Calculations on Hf3MgN4 (Pm-3m, No. 221) with r²SCAN yield a modulus of rigidity of 191 GPa and a Young's modulus E of 460 GPa.
Calculations on NbRbO3 (P4mm, No. 99) with r²SCAN yield a modulus of rigidity of 32 GPa and a Young's modulus E of 83 GPa.
Calculations on Ga2Sc4Y2CaSrSi2S4 (P21/m, No. 11) with r²SCAN yield a modulus of rigidity of 56 GPa and a Young's modulus E of 137 GPa.
Calculations on GeSi7O16 (P3121, No. 152) with r²SCAN yield a modulus of rigidity of 41 GPa and a Young's modulus E of 92 GPa.
With r²SCAN, we obtain for Sn2GeSi (I-42d) a modulus of rigidity of 39 GPa and a Young's modulus E of 97 GPa.
With r²SCAN, we obtain for V4CoNi3Cu4 (P2/m) a modulus of rigidity of 73 GPa and a Young's modulus E of 195 GPa.
Calculations on Sn2Cd2Li4SeS7 (P1, No. 1) with r²SCAN+rVV10 yield a modulus of rigidity of 13 GPa and a Young's modulus E of 34 GPa.
With r²SCAN+rVV10, we obtain for AgInTe2 (I-42d) a modulus of rigidity of 14 GPa and a Young's modulus E of 37 GPa.
With r²SCAN+rVV10, we obtain for Cu2InTe2 (I4/mmm) a modulus of rigidity of 14 GPa and a Young's modulus E of 38 GPa.
With r²SCAN, we obtain for Ru3Nb5O16 (Cmm2) a modulus of rigidity of 87 GPa and a Young's modulus E of 232 GPa.
With r²SCAN, we obtain for Ta2CuS4 (Pmn21, No. 31) a modulus of rigidity of 51 GPa and a Young's modulus E of 130 GPa.
With r²SCAN, we obtain for Co3ScB2 (P6/mmm, No. 191) (ISPIN = 1) a modulus of rigidity of 139 GPa and a Young's modulus E of 350 GPa.